* ZrTe2 (space group P-3m1), +1.5% biaxial strain in the (0001) plane: DFT-LDA average DOS within approximately ±0.2 eV of the Fermi level 0.322 states/eV per atom, Fermi-surface average of vF 5.157 10⁵ m/s, elastic strain energy 3.378 meV/atom, mean in-plane stress (negative in compression) 1.331 GPa
* Ti4CN3 (space group C2/m), under biaxial strain of +2% in the (010) plane, other dimensions fixed: DFT (PBEsol) average DOS within approximately ±0.2 eV of the Fermi level 0.392 states/eV per atom
* NbRuBa2O6 (space group P4/mmm), +3% (001) biaxial strain: DFT (PBE) average DOS within approximately ±0.2 eV of the Fermi level 0.285 states/eV per atom, spin polarization around the Fermi energy -47.74 %, maximum atom-resolved spin moment 1.027 μB, elastic strain energy 23.61 meV/atom, mean in-plane stress (negative in compression) 8.916 GPa
* CoMgO3 (space group Pm-3m): PBE+U average DOS within approximately ±0.2 eV of the Fermi level 0.639 states/eV per atom, spin polarization around the Fermi energy -77.16 %, maximum atom-resolved spin moment 2.077 μB
* ordered NiSn0.5Si0.5 (space group Pmm2), fixed Ni2GeSi cell: RPBE average DOS within approximately ±0.2 eV of the Fermi level 0.289 states/eV per atom, Fermi-surface average of vF 6.300 10⁵ m/s
* ZrTaTe4 (space group P-3m1), -0.75% uniaxial strain along [11-20]: rev-vdW-DF2 average DOS within approximately ±0.2 eV of the Fermi level 0.564 states/eV per atom
* Co3NiSi4 (space group R3), on the lattice of Co3PtSi4: DFT (PBEsol) average DOS within approximately ±0.2 eV of the Fermi level 0.419 states/eV per atom
* HfAg (space group P4/nmm): r2SCAN meta-GGA average DOS within approximately ±0.2 eV of the Fermi level 0.509 states/eV per atom, Fermi-surface average of vF 4.633 10⁵ m/s